DFT results

With AM05, we obtain for RuCrCN (space group No. 186) (pressure: 7.5 GPa) a theoretical Eg of 0.0 eV.

With DFT-r2SCAN, we obtain for ordered Mg₀.₅Cd₀.₅Se (space group No. 160) (lattice fixed to that of MgZnSe₂) a theoretical Eg of 2.3 eV.

Measurements on CoAl (Pm-3m) find a band gap of 0 eV (metallic, no gap). With DFT-PBE, we obtain for CoAl (space group C2/m) (no spin) a theoretical Eg of 0.0 eV.

With HSE06@PBE, we obtain for In₂Ga₃AsN₄ (space group No. 1) a theoretical Eg of 1.1 eV.

With DFT (LDA), we obtain for ScFe₅ (space group No. 191) a theoretical Eg of 0.0 eV.

Calculations on TiSiC₂ (space group No. 156) with GW (G0W0 from PBE) yield a theoretical Eg of 1.7 eV.

Calculations on cubic perovskite potassium niobate with HSE06@PBE yield a theoretical Eg of 3.4 eV.

With DFT-HSE06, we obtain for ordered Hf₀.₅Zr₀.₅STe₀.₅Se₀.₅ (space group No. 6) a theoretical Eg of 0.0 eV.

In the lab, unstrained LaLuO3 (perovskite, Pnma) shows an optical gap of 5.6 eV. With HSE03, we obtain for LaLuO₃ (lanthanum lutetium oxide) (space group No. 156) (biaxial ε∥ = +1%, (0001) plane) a theoretical Eg of 5.0 eV.

Calculations on Pb3Si4C5Ge2 (space group Cm) with DFT-PBEsol yield a theoretical Eg of 0.0 eV.

With DFT-PBEsol, we obtain for Pb₃S₂Se (space group No. 139) (biaxial ε∥ = +0.8%, (001) plane) a theoretical Eg of 0.4 eV.

With DFT-PBEsol, we obtain for ScInGa₂O₆ (space group No. 146) (biaxial ε∥ = +0.75%, (0001) plane) a theoretical Eg of 2.7 eV.